First-principles data

| compound | space group | functional | frequency of the most intense IR-active phonon [cm^-1] | infrared intensity IIR of the strongest IR-active phonon [km/mol] | combined IR intensity of all vibrational modes [km/mol] | highest infrared-active longitudinal optical mode frequency [cm^-1] |
|---|---|---|---|---|---|---|
| CoAl₄B₂O₁₀ | P2₁/c | r²SCAN+U and PBEsol+U | 1043 | 1928 | 14049 | 1174 |
| YWN₃ | P2₁/m | r²SCAN | 582 | 2609 | 10284 | 964 |
| Sc2(TeO3)3 | P21/c | r²SCAN | 633 | 1790 | 12771 | 836 |
| LaYCu₂O₂Te₂ | P4mm | r²SCAN | 309 | 3010 | 5741 | 527 |
| Sm₄N₂S₃ | C2/m | r²SCAN | 561 | 3042 | 8939 | 672 |
| EuAl₂Se₄ | Cccm | r²SCAN+rVV10 and HSE06 | 325 | 660 | 2027 | 413 |
| CaMo₂O₄ | Pmmn | r²SCAN+U and HSE06 | 437 | 1105 | 4518 | 625 |
| Ba2Bi2O7 | Imma | r²SCAN | 308 | 1395 | 8812 | 625 |
| SmMoO₄Cl | C2/m | r²SCAN | 905 | 1462 | 5416 | 997 |
| ZnGa2Se2S2 | P1 | r²SCAN | 313 | 339 | 1838 | 378 |
| Rb₂ThMo₃O₁₂ | C2/c | r²SCAN | 787 | 2228 | 12223 | 975 |
| Sc₄Ti₃O₁₂ | P-1 | r²SCAN | 303 | 1878 | 27105 | 809 |